Simulation summary

With r2SCAN+rVV10, we obtain for Ba2GeSr2Te2 (#43) a mass per unit volume of 5.03 g/cc, an energy relative to the most stable decomposition products of 59 meV atom⁻¹ and an atomization energy per atom of 3.91 eV per atom. With r2SCAN+rVV10, we obtain for Cs2MgS3 (#57) a mass per unit volume of 3.37 g/cc, an energy relative to the most stable decomposition products of 60 meV atom⁻¹ and an atomization energy per atom of 3.39 eV per atom. With r²SCAN, we obtain for Sr15LaCr15TaO64 (P-4) a mass per unit volume of 4.28 g/cc, an energy relative to the most stable decomposition products of 27 meV atom⁻¹ and an atomization energy per atom of 5.41 eV per atom. With r2SCAN+rVV10, we obtain for Cd3Hf4Mg5O16 (#5) a mass per unit volume of 6.82 g/cc, an energy relative to the most stable decomposition products of 50 meV atom⁻¹ and an atomization energy per atom of 6.02 eV per atom. With r²SCAN, we obtain for AuNb3 (#123) a mass per unit volume of 11.08 g/cc, an energy relative to the most stable decomposition products of 45 meV atom⁻¹, an atomization energy per atom of 5.77 eV per atom and a total DOS at the Fermi energy of 0.83 per eV per atom. Calculations on Ca13O48Pb2Tc2Ti15 (#1) with r²SCAN yield a mass per unit volume of 4.77 g/cc and an atomization energy per atom of 6.32 eV per atom. With r2SCAN+rVV10, we obtain for ordered TaTe0.25S1.75 (#186) a mass per unit volume of 7.15 g/cc, an energy relative to the most stable decomposition products of 50 meV atom⁻¹, an atomization energy per atom of 5.88 eV per atom and a total DOS at the Fermi energy of 0.22 per eV per atom. With r²SCAN, we obtain for CaLaRuSn (#62) a mass per unit volume of 6.25 g/cc, an atomization energy per atom of 4.35 eV per atom and a total DOS at the Fermi energy of 0.726 per eV per atom.